| Compound | Symmetry | System | Functional | Remark | Result |
|---|---|---|---|---|---|
| amorphous Si3N4 film surface with NH2 and NH site densities of 4.3 and 4.3 nm⁻², respectively | - | reaction C5H9O2* + H2O → tBuCOOH + OH* at a full inhibitor layer of pivalic acid (bound by tBuCOOH + NH2* → C5H9O2* + NH3; 3.4 per nm²), cell footprint 1.16 nm², gas pressure set to 10 Pa | transition-state theory on ωB97M-V//r2SCAN+rVV10 | r2SCAN+rVV10 missed its lab check on layers' densities and losses; a higher saddle may lie on the way; its edge-sharing tetrahedra may be unusually reactive; one patch of a glass that a learned potential made; the loss may only thin the layer; the slab has a lower form | log₁₀ of the net reaction rate per surface site (s⁻¹) at 150 °C, side reactions ignored -8.5; log₁₀ of the net reaction rate per surface site (s⁻¹) at 250 °C, side reactions ignored -7.0; log₁₀ of the net reaction rate per surface site (s⁻¹) at 350 °C, side reactions ignored -5.9; log₁₀ of the net reaction rate per surface site (s⁻¹) at 450 °C, side reactions ignored -5.2 |
| gaseous HfFCl2 | - | name: dichlorofluorohafnium | ωB97X-D3(BJ) | - | ZPE 0.105 eV |
| substrate-free Hf0.5Zr0.5O2 film 3 cation layers thick, cut parallel to the (100) plane of the antipolar Pbca crystal | - | clean slab, Hf and Zr on alternating planes, indexed to a 10.0 × 5.2 × 5.1 Å bulk cell | r2SCAN+rVV10 | not checked against measurements; it may have no barrier to the lower form; only metastable | σ_surf along the 5.06 Å cell vector (tension-positive convention) -0.84 N/m; surface stress perpendicular to the 5.06 Å cell edge (tensile positive) -0.85 N/m; surface shear stress magnitude along the 5.06 Å cell vector 0.45 N/m |
| Si36F8O68 model of FSG (SiOF) containing 7 atom % F | - | reaction Si-O + HCl → Si-Cl + H-O of one molecule with one Si-O bond, scission of a representative 1.62 Å bond, with 4 O around the attacked silicon and 2 Si subtending 142° at the leaving oxygen | r2SCAN+rVV10 | the glass is a bond-switching model | ZPVE contribution to the reactant-complex energy (w.r.t. the infinitely separated molecule and glass) 0.03 eV; ZPE correction to the reaction energy (from the gas-phase molecule and pristine glass) 0.12 eV |
| gas-phase reaction Ga(SMe)3 → Ga(SMe)2 + SMe | - | - | a collision-limit estimate on PBE0-D3(BJ) | not checked against measurements | upper-limit estimate of log10(k∞ / s⁻¹) at T = 200 °C -15.5; upper-limit estimate of log10(k∞ / s⁻¹) at T = 300 °C -9.4; upper-limit estimate of log10(k∞ / s⁻¹) at T = 400 °C -5.1 |
| reaction MoH2Cp2* → MoH2(cyclo[CCHCHCHCH])(Cp)* + H* on Mo(110) precovered with 11.4 O per nm² | - | surface cell area 1.75 nm² | r2SCAN+rVV10//rev-vdW-DF2 | the same calculation in rev-vdW-DF2 missed its lab check on clean surfaces' barriers; the layer has a lower arrangement that the search missed; the barrier may be far too high, as the path may not begin at the reactant's lowest pose; the layer rearranges into a higher form than its reference, and a lower one may exist | ETS − EIS, with the adsorbed reactant as initial state 1.55 eV; apparent activation energy relative to the gas-phase reactant -0.84 eV |
| low-density a-InGaZnO4 (ρ = 5.24 g/cm³) | - | O atom (bonded to 1 In, 1 Ga and 1 Zn at 1.83 to 2.21 Å), no defects, quench #8 | HSE06 on r2SCAN geometries | such values missed their lab check; a learned potential made the glass | ¹⁷O quadrupole coupling constant (C_Q) 5.14 MHz |
| Ti_Ru defect 0.2 Å beneath the CsCl-type RuSi(110) surface with mixed Ru/Si termination | - | - | RPBE on rescaled rev-vdW-DF2 geometries | the same calculation in rev-vdW-DF2 missed its lab check on pure metals | substitutional formation energy E_form (Ti supplied by solid titanium, Ru removed to solid ruthenium) -0.02 eV; segregation energy E_seg with respect to the same type of site at a depth of 4.2 Å (negative if this site is favoured) -1.02 eV |
| the gas-phase reaction SiH3(NsBu2) + NH3 → SiH3(NH2) + HNsBu2 | - | - | PBE0-D3(BJ) | - | magnitude of the imaginary frequency at the transition state 1301 cm^-1; internuclear distance of the partially broken N-H bond in the activated complex 1.328 Å; internuclear distance of the partially broken Si-N bond in the activated complex 1.897 Å; N-H distance of the forming bond at the TS 1.249 Å; Si-N distance of the forming bond at the TS 2.048 Å |
| hexagonal ruthenium | P63/mmc, No. 194 | N_i diffusion, slowest diffusion direction, parallel to the (001) plane | PBEsol + harmonic transition-state theory on rescaled r2SCAN geometries and vibrations | the same calculation in r2SCAN missed its lab check on diffusivities | log10 diffusivity (m²/s, T = 100 °C) -23.8; log10 diffusivity (m²/s, T = 400 °C) -16.0; log10 diffusivity (m²/s, T = 800 °C) -12.4; diffusion Ea (local Arrhenius slope, 400 °C) 1.29 eV; log₁₀[D₀/(m² s⁻¹)] at 400 °C -6.3 |
| an isolated pair of neutral Al and Ga atoms | - | lowest electronic state found, relative to the separate atoms | scalar-relativistic MP2 | not checked against measurements | energy relative to the separated atoms at R = 0.2 Å 7704.3 eV; energy relative to the separated atoms at R = 0.25 Å 4856.4 eV; energy relative to the separated atoms at R = 0.3 Å 3176.2 eV; energy relative to the separated atoms at R = 0.35 Å 2150.3 eV; energy relative to the separated atoms at R = 0.4 Å 1497.6 eV; energy relative to the separated atoms at R = 0.45 Å 1075.0 eV |
| the gas-phase dissociation Cu(PMe3) → Cu + PMe3 | - | - | CCSD(T)//ωB97X-D3(BJ) | not checked against measurements | bond dissociation energy (BDE) at 0 K 0.95 eV |
| zinc-blende GeSi | F-43m | Au on Ge's site | r2SCAN with HSE06 band edges | a further charge may be stable | highest stable charge state 0.00 e |
| reaction Al(CH3)3(g) + 1/2 [NiCl2]2(g) → Ni(s) + Al(CH3)Cl2(g) + 2 CH3(g) | - | - | ωB97M-V with measured sublimation enthalpies | this method missed its lab check | reaction enthalpy at 298 K 0.67 eV |
| wurtzite gallium nitride | - | substitutional Nb on the Ga site, under the most favourable growth conditions for the dopant, Δμ_Nb = -1.36 eV and Δμ_Ga = -0.01 eV relative to the elemental phases | r2SCAN with HSE06 band edges | not checked against measurements | formation energy in the +2 charge state with the Fermi level at the valence band maximum -2.26 eV; formation energy in the +1 charge state with the Fermi level at the valence band maximum 0.20 eV; formation energy in the 0 charge state with the Fermi level at the valence band maximum 3.29 eV; midgap formation energy 0.95 eV |
| a-SiO2 with an OH site density of 4.1 sites/nm² | - | reaction [C4H12NSi]* + Mo(PhEt)2 → [C4H12NSi]Mo(PhEt)* + PhEt (Mo(PhEt)2 = bis(ethylbenzene)molybdenum) at a full inhibitor layer of bis(dimethylamino)dimethylsilane (bound by SiMe2(NMe2)2 + H* → SiC4H12N* + C2H7N; 2.1 per nm²), less one molecule per cell,, cell footprint 1.45 nm², gas pressure set to 10 Pa | transition-state theory on optB88-vdW//r2SCAN+rVV10 | not checked against measurements; a lower path may exist; from a constrained structure, not a true saddle; one patch of a glass that a learned potential made; the reference layer relaxed to a lower form; the slab has a lower form; with estimated vibrations | log₁₀ of the net reaction rate per surface site (s⁻¹) at 150 °C, side reactions ignored -18.0; log₁₀ of the net reaction rate per surface site (s⁻¹) at 250 °C, side reactions ignored -14.8; log₁₀ of the net reaction rate per surface site (s⁻¹) at 350 °C, side reactions ignored -12.7 |
| indium zinc oxide (amorphous, 1 In per 1 Zn) | - | Zn atom (bonded to 4 O at 1.92 to 2.02 Å), no defects, quench #3 | LAK on r2SCAN geometries | such values missed their lab check; a learned potential made the glass | C_Q(⁶⁷Zn) 22.7 MHz |
| the gas-phase dissociative electron attachment e⁻ + RuH2(PF3)3 → RuH2(PF3)2 + PF3⁻ | - | - | B2GP-PLYP-D3(BJ)//ωB97X-D3(BJ) | not checked against measurements | thermochemical threshold Eth(0 K) 2.34 eV |
| MnP-type tungsten phosphide | - | after r2SCAN structural relaxation, unit cell with b < a < c | HSE06 | - | ballistic-limit conductance per cross-sectional area, current crossing the (001) plane 0.295 ×10¹⁵ S/m²; ballistic-limit conductance per cross-sectional area, current crossing the (100) plane 0.474 ×10¹⁵ S/m²; ballistic-limit conductance per cross-sectional area, current crossing the (010) plane 0.414 ×10¹⁵ S/m²; ballistic-limit conductance per cross-sectional area, current crossing the (110) plane 0.435 ×10¹⁵ S/m²; ballistic-limit conductance per cross-sectional area, current crossing the (101) plane 0.408 ×10¹⁵ S/m²; ballistic-limit conductance per cross-sectional area, current crossing the (011) plane 0.404 ×10¹⁵ S/m² |
| gaseous Au(OH) | - | name: hydroxogold | PBE0-D3(BJ)//ωB97X-D3(BJ) | not checked against measurements | VIE 9.82 eV; IE_ad 9.81 eV; vertical electron affinity (VEA) 1.53 eV; adiabatic electron affinity (EA_a) 1.63 eV; vertical detachment energy of the anion 1.84 eV |
| indium zinc oxide (amorphous, 1 In per 3 Zn) | - | O atom (bonded to 2 In and 2 Zn at 1.94 to 2.21 Å), no defects, quench #4 | r2SCAN with semicore states | such values missed their lab check; a learned potential made the glass | ¹⁷O quadrupole coupling constant (C_Q) -0.95 MHz |
| bare Co(0001) surface | - | surface Co atom (bonded to 9 Co, and to Mo of the adsorbate; level with the adsorbate-free surface's top heavy atom) beside reacted Mo(CO)6 (split into C5MoO5 (on Co) and CO (on Co)), adsorbate coverage of 1.19 per nm² | r2SCAN+rVV10 | other products may be lower | shortest Co–Co bond 2.37 Å; longest Co–Co bond length 2.61 Å; Co(surface)-Mo(adsorbate) bond distance 2.57 Å |
| the gas-phase dissociative electron attachment e⁻ + OsI → Os⁻ + I | - | - | PBE0-D3(BJ)//ωB97X-D3(BJ) | not checked against measurements | thermochemical threshold Eth(0 K) 1.55 eV |
| ZB AlN containing germanium dopants on 6.25% of cation sites and compensating cation vacancies at a site fraction of 2.08% | - | fully relaxed, single Al44Ge3N48 SQS | r2SCAN+rVV10 | not checked against measurements | a 4.371 Å |